Computed values

At the DFT-r2SCAN level, Hg2CdS3 [Cmc2_1] shows an average distance d_avg from Hg to the 4 nearest atoms of 2.568 Å. According to DFT-PBE, AgNaLi2S2 [P-4m2] has a crystallographic density D_x of 3.061 g cm⁻³, a mean nearest-neighbour distance of 2.633 Å, an average distance d_avg from Ag to the 4 nearest atoms of 2.618 Å and an average distance d_avg from Na to the 4 nearest atoms of 2.663 Å. According to DFT-PBE, the (001) face of In [I4/mmm] (13.7 Å film) has a mean nearest-neighbour distance of 3.340 Å, a slab thickness d between the centres of the outermost atoms of 11.56 Å and a minimum nearest-neighbour distance of 3.326 Å. According to HSE06@PBE, the (010) surface of InAlPAs [Cc] (8.2 Å film) has a computed band gap of 1.96 eV. According to DFT-r2SCAN, the (110) face of NiPtFeMn [P4mm] (11.4 Å film) has a magnetization M of 2.05 μB per atom. According to DFT (LDA), the (100) surface of Y2AlSi2 [Immm] (4.1 Å film) has a work function of 3.80 eV. At the rev-vdW-DF2 level, Te substituting for S in Hf2Si2SeS [P4mm] (1 in 4) (remark: doubtful: it includes the strain energy of another functional's geometry) shows a substitution energy E_sub of 2.69 eV. According to RPBE, a (010) film of HfTiSi2 (about 10 Å thick (on the ordered crystal's own axes), with Nb for the outermost Hf) has a computed band gap of 0.00 eV. According to PBEsol+D3, the (110) face of zincblende GaP (7.7 Å film) has a computed minimum direct energy gap of 1.722 eV. In experiments on bulk GaP (F-43m), the smallest direct gap is 2.77 eV (E0 transition). According to DFT-r2SCAN, the (100) face of Pd2LaSb2 [P4/nmm] (7.0 Å film) (remark: doubtful) has a DOS near E_F (about ±0.2 eV) of 0.487 states/eV per atom. According to DFT (LDA), Cu3Au-type Ni3Pt has a magnetization M of 0.56 μB per atom. When it is measured, the saturation moment per atom is 0.38 μB (Cu3Au type (L1_2), ordered, annealed, ordered; extrapolated to 0 K). According to DFT (LDA), the (11-20) face of HgCd2Be2Te5 [R3m] (4.3 Å film) has a computed minimum direct energy gap of 2.085 eV. According to vdW-DF, a neutral In vacancy in rock-salt InP [Fm-3m] (32-atom cell, In-rich) (remark: doubtful: it includes the strain energy of another functional's geometry) has a formation energy of 1.48 eV. At the PBEsol+D3 level, In2SeS [P-3m1] shows a hole conductivity effective mass (directional harmonic mean) of 0.146 mₑ. According to DFT-PBE, a film with its surfaces parallel to the (10-10) planes of NiFe2 (about 10 Å thick ({211} on the underlying cubic axes), with Ru for the outermost Fe) has a work function of 4.74 eV. At the DFT-PBEsol level, the (10-10) face of Ru2Co3Ir [P-3m1] (9.1 Å film) shows a work function of 4.73 eV. According to DFT (LDA), the (010) face of TiSc2SiO7 [Cm] (12.9 Å film) has an E_vac − E_VBM of 6.56 eV. According to MACE-MPA-0 (machine-learned potential), RuOs3GeSn3 [P1] has a speed of sound (shear waves, polycrystal) of 2.350 km/s and an elastic Debye temperature θ_D of 305.7 K. According to DFT-r2SCAN, a neutral Sn monovacancy in SnGe3 [Fmm2] (32-atom cell) has an average outward displacement of the defect's nearest neighbors of -0.253 Å and a maximum displacement of a host atom from its unrelaxed position of 0.472 Å. According to PBE+D3(BJ), MoNbS2Se2 [P-6m2] (remark: doubtful) has a DOS near E_F (about ±0.4 eV) of 0.430 states/eV per atom. According to GLLB-SC, a nanosheet of W2S3Se [P2/m] (2 layers) (remark: doubtful) has an electron effective mass of 0.67 mₑ. At the SevenNet-l3i5 (machine-learned potential) level, a neutral Al monovacancy in AlGaNAs [P3m1] (36-atom cell, from the pure elements) shows a formation energy of 1.17 eV. At the CHGNet 0.3.0 (machine-learned potential) level, the (0001) face of dhcp Al [P6_3/mmc] (16.2 Å film) shows a surface formation energy of 0.37 J/m^2. Experiment gives Al (Fm-3m) a mean surface energy of 1.08 J/m² (solid at melting point). According to DFT-PBE, Mg4TeSSe2 [I-42m] has a hole conductivity effective mass (directional harmonic mean) of 0.553 mₑ, a Voigt–Reuss–Hill shear modulus of 16.09 GPa, a Hill-averaged Young's modulus of 42.85 GPa, an enthalpy of mixing ΔH_mix from the P-4m2 end members Mg2SSe and Mg2TeSe of 0.926 meV per atom, a VRH Poisson's ratio of 0.331 and an isotropic aggregate V_P of 4.568 km/s. According to DFT-PBEsol, neutral antisite Ga on the Zn sublattice in AlGa3Zn2O8 [R-3m] (28-atom cell) has a computed largest gap near E_F of 2.471 eV and a computed HOMO-LUMO energy gap ΔE_HL of 0.000 eV. At the DFT-PBE level, the (001) face of NiCoSi [Pnma] (10.5 Å film) shows a work function of 4.54 eV. At the DFT-PBEsol level, a neutral S vacancy in AlPS4 [I-4] (30-atom cell, from the pure elements) shows a formation energy of 1.64 eV. According to rigid-ion Morse (force field), TiZrO4 [C2/m] has a volume per atom of 13.5 A^3/atom. At the DFT-PBE level, the (11-20) face of SnSrSe2 [R-3m] (8.8 Å film) shows an electron affinity of 2.52 eV. According to DFT-PBEsol, a film with its surfaces parallel to the (0001) planes of Co (about 8 Å thick, with Cu for the outermost Co) has a magnetization M of 0.78 μB per atom. According to DFT-PBE, a film with its surfaces parallel to the (10-11) planes of Te (about 10 Å thick, with S for the outermost Te) has an E_vac − E_VBM of 5.38 eV. According to revPBE, the (110) face of anatase-type ZrO2 (7.1 Å film) has an electron affinity of 2.69 eV. Measurements on ZrO2 (phase not stated) find an electron affinity of 2.07 eV.